Task: estimate the DFT-PBEsol result for PbSn3Se2S2 in No. 65 (remark: doubtful: the cell and its end members may not have kept one structure).
Answer: ΔE_mix vs. Cmmm PbSn3Se4 and Cmmm PbSn3S4 17.01 meV per atom

Q: What does hybrid DFT (HSE06) give for V2AlC MAX phase in P63/mmc (+3% uniaxial strain along [1-100])?
A: The calculated band-gap energy is 0.00 eV.
Experimentally, unstrained V2AlC (MAX phase, P63/mmc) has a band gap of 0 eV (a metal, no gap).

Task: estimate the HISS result for NbW3 in No. 123.
Answer: lowest zone-center optical phonon frequency (negative if imaginary) 164.0 cm⁻¹

Task: estimate the DFT-PBEsol result for BaNi2Cu3 in No. 191.
Answer: average volume per atom 15.2 A^3/atom

Q: What does GFN1-xTB (tight binding) give for anti-rutile Ti2N (-1.5% strain applied along the [110] axis)?
A: The strain-induced change in total energy is 0.736 meV per atom and the stress along the uniaxial loading direction (positive for tension) is -1.372 GPa.

Q: What does r²SCAN+rVV10+SOC give for BaMgAg in No. 129?
A: The average volume per atom is 31.0 A^3/atom.

Q: What does DFT (LDA) give for MgMoRh2 in No. 123 (remark: doubtful)?
A: The ⟨vF⟩ is 5.009 10⁵ m/s.

Task: estimate the DFT (r2SCAN) result for Ta2VGe6 in No. 21.
Answer: intrinsic resistivity at 300 K 62.4 micro-ohm cm

Task: estimate the r²SCAN-L result for BaCaSeS in No. 1.
Answer: ΔE_mix vs. R-3m BaCaS2 and R-3m BaCaSe2 7.798 meV per atom

Task: estimate the vdW-DF3-opt2 result for KrCl2 in No. 136.
Answer: calculated smallest valence-to-conduction band gap at the same k-point 2.650 eV

Task: estimate the hybrid DFT (HSE06) result for KCaScF6 in No. 174.
Answer: average volume per atom 12.4 A^3/atom

Task: estimate the rev-vdW-DF2 result for ScPt2Cu in No. 139.
Answer: average volume per atom 15.3 A^3/atom